Calculated properties

Calculations on an O atom (bonded to 1 Ga and 2 Zn; 2.93 Å from the defect) at an O vacancy holding two H (charge +2; as one H on metal and a hydroxyl; the missing O was bonded to 1 In, 1 Ga and 1 Zn; nearest metals Zn at 1.9 Å, Ga at 2.1 Å, In at 2.9 Å, Ga at 3.3 Å and Ga at 3.3 Å) in amorphous In-Ga-Zn oxide (In:Ga:Zn = 1:2:1) with HSE06 on r2SCAN geometries (remark: such values missed their lab check; a learned potential made the glass) yield an electric quadrupole coupling constant C_Q of the O-17 nucleus of 5.05 MHz.
With transition-state theory on r2SCAN+rVV10, we obtain for the reaction Si-Si + CH3OH → Si-OCH3 + H-Si of one molecule with one Si-Si bond in a-Si:H (10% H, H12Si108 cell) (at one 2.47 Å bond selected for its low-energy transition state, attacked Si coordinated to 4 Si, leaving Si to 4 Si at 102°, 104° and 135° to that bond) (remark: not checked against measurements; a learned potential made the glass; other bonds change too; some cells of the glass have a lower form; may be several orders of magnitude too high; the highest of 3 saddles; no tunnelling or back reaction) a log10 per-bond rate (s⁻¹, equilibrated with 1 bar of gas, 25 °C) of -3.1.
Calculations on a host nitrogen atom close to the Si3N4/Si(001) interface (0.1 Å into the Si from interface 1, total charge +1, reaction: H in a bond of the channel → H on the interface's N) with HISS (remark: one path at one site in one model; the products have a lower arrangement; not checked against measurements) yield an activation energy for the reverse reaction, E_a,r of 1.44 eV and a reaction energy of -0.13 eV.
Calculations on the reaction F(g) → F(surface) on F-adsorbed Ir(100) (θ = 20.4 F/nm², initially adsorbate-free surface) (A = 1.18 nm² per surface cell) with rev-vdW-DF2//r2SCAN+rVV10 (remark: r2SCAN+rVV10 missed its lab check; a rebuilt layer, which a real surface needn't reach) yield an average reaction energy from zero to this coverage of -3.38 eV.
Calculations on a V_O–F complex near the Si(001)/Si4O5N2 interface (a-Si4O5N2 side of interface 1, d = 1.5 Å) with r2SCAN (remark: one site in one model; a metastable level in HSE06; the passivant doesn't stay bonded at the defect; its rebonding leaves an atom further out short of a bond; the same calculation in HSE06 missed its lab check) yield an E(+1/0) − E_V, with E_V of Si of 0.75 eV and an E(0/-1) − E_V, with E_V of Si of 0.23 eV.
With r2SCAN, we obtain for a Zn atom (with a share of the trapped electrons; neighbours O at 2.02, 2.03 and 2.11 Å; nearest metal Zn at 2.51 Å; 1.54 Å from the defect) at an O vacancy (charge 0; the missing O was bonded to 1 Ga and 3 Zn; nearest metals Zn at 1.5 Å, Zn at 1.6 Å, Zn at 1.6 Å, Ga at 2.6 Å and Zn at 3.2 Å) in amorphous Ga-Zn oxide (Ga:Zn = 1:5) (remark: such values missed their lab check; a learned potential made the glass) a ⁶⁷Zn C_Q of -9.7 MHz and an electric-field-gradient (EFG) asymmetry η of 0.72.
Calculations on the recoil ejection of TiO from the surface of clean TiN(100) after replacing N with 2 O at 1.4 nm⁻² (kick along the outward normal to the entire TiO group with the ligands it shares with neighbours, 4 Ti–N and 4 O–Ti surface bonds, Ti 2.24 Å beneath the top atom, cell area 0.71 nm², 0 K) with r2SCAN (remark: not checked against measurements) yield a ΔE for removal of neutral TiO to infinity (all atoms frozen) of 13.16 eV.
Calculations on cyclo[CH(SiI)CHCHCHCH]_ads → cyclo[CH(Si)CHCHCHCH]_ads + I_ads at the Co/Si-terminated CoSi2(110) surface with rev-vdW-DF2 (remark: this method missed its lab check) yield an energy barrier for the surface reaction from the adsorbed initial state of 0.16 eV.